First-principles data

V<sub>2</sub>W<sub>2</sub>S<sub>7</sub>Te (P3m1) (at the lattice parameters of Nb<sub>2</sub>W<sub>2</sub>S<sub>7</sub>Te) was studied in LDA, where its density of states within about 0.4 eV of the Fermi level equals 0.394 states/eV per atom, its spin polarisation near the Fermi level equals -6.75 % and its largest spin moment on one atom equals 0.427 μB.
Within PBEsol+SOC, HfNi<sub>6</sub>Ge<sub>6</sub> (P6/mmm) (ε<sub>biax</sub> = -1.5% in the (0001) plane) is found to have a density of states within about 0.4 eV of the Fermi level of 0.590 states/eV per atom.